## Na2CuAs (space group Cmcm)
r²SCAN results
shear modulus of elasticity: 21.1 GPa
Young's modulus E: 52.5 GPa
negative ratio of transverse to axial strain: 0.24
mass density: 3.70 g/cc
bulk modulus B: 34.0 GPa
universal anisotropy index (5G_V/G_R + K_V/K_R − 6): 1.5

## La3IrGa3Si2 (space group P-62m)
r²SCAN results
shear modulus of elasticity: 41.7 GPa
Young's modulus E: 107 GPa
negative ratio of transverse to axial strain: 0.28
mass density: 7.34 g/cc
bulk modulus B: 79.2 GPa
universal anisotropy index (5G_V/G_R + K_V/K_R − 6): 1.4

## Pd3Zn4 (space group R-3m)
r²SCAN results
shear modulus of elasticity: 21.7 GPa
Young's modulus E: 61.6 GPa
negative ratio of transverse to axial strain: 0.42
mass density: 9.08 g/cc
bulk modulus B: 127 GPa
universal anisotropy index (5G_V/G_R + K_V/K_R − 6): 3.6

## CaAg2GaS4 (space group I-42m)
r²SCAN results
shear modulus of elasticity: 20.5 GPa
Young's modulus E: 55.2 GPa
negative ratio of transverse to axial strain: 0.35
mass density: 4.51 g/cc
bulk modulus B: 57.6 GPa
universal anisotropy index (5G_V/G_R + K_V/K_R − 6): 1.0

## Pt2Al (space group Pnma)
r²SCAN results
shear modulus of elasticity: 64.6 GPa
Young's modulus E: 177 GPa
negative ratio of transverse to axial strain: 0.37
mass density: 15.8 g/cc
bulk modulus B: 224 GPa
universal anisotropy index (5G_V/G_R + K_V/K_R − 6): 0.29

## Ba4ZrV3O12 (space group C2)
r2SCAN+U results
shear modulus of elasticity: 60.2 GPa
Young's modulus E: 155 GPa
negative ratio of transverse to axial strain: 0.29
mass density: 5.94 g/cc
bulk modulus B: 122 GPa
universal anisotropy index (5G_V/G_R + K_V/K_R − 6): 0.35

## BaNbRhAs2 (space group I-4m2)
r²SCAN results
shear modulus of elasticity: 21.0 GPa
Young's modulus E: 57.6 GPa
negative ratio of transverse to axial strain: 0.37
mass density: 7.03 g/cc
bulk modulus B: 74.9 GPa
universal anisotropy index (5G_V/G_R + K_V/K_R − 6): 0.36

## BiVO4 (space group Pbcn)
r²SCAN results
shear modulus of elasticity: 36.9 GPa
Young's modulus E: 97.3 GPa
negative ratio of transverse to axial strain: 0.32
mass density: 6.74 g/cc
bulk modulus B: 87.0 GPa
universal anisotropy index (5G_V/G_R + K_V/K_R − 6): 0.93
measured: density 6.69 g/cm³ (pucherite); BiVO4 (C2/c): bulk modulus 150 GPa